DFT results

At the DFT-HSE06 level, Ga4N3 (C2/m) shows a computed electronic band gap of 1.58 eV.
At the DFT-r2SCAN level, karelianite (V$_{2}$O$_{3}$) shows a formation energy from the elements of -2.65 eV per atom. Experiment gives it a formation enthalpy of -1213 kJ/mol (298 K).
At the r²SCAN+rVV10 level, In$_{5}$As$_{3}$S$_{3}$ (Pmm2, No. 25) shows a bulk modulus of 37 GPa.
At the r²SCAN+rVV10 level, a (010)-oriented SiO$_{4}$Se surface (Pna2$_{1}$, No. 33) shows a surface formation energy of 0.56 J/m^2.
According to DFT-HSE06, Rb4Al2O5 (P21/c) has a computed minimum direct band gap of 4.09 eV.
According to r²SCAN+U, with PBEsol+U's ε∞, CrBe$_{15}$O$_{16}$ (P-4m2, No. 115) has a static relative permittivity of 7.4.
According to optB86b-vdW, TiSiTe (I4/mmm, No. 139) has a formation energy from the elements of -0.55 eV per atom.
At the r²SCAN+DMFT at 600 K with a fixed double counting, paramagnetic, with an assumed rate for phonons level, Fe$_{5}$Ti$_{4}$Sb$_{4}$ (P-43m, No. 215) (double counting: fixed, bands: r2scan, kelvin: 600) (remark: with mostly assumed scattering) shows a DMFT resistivity at 600 K of 183 μΩ·cm.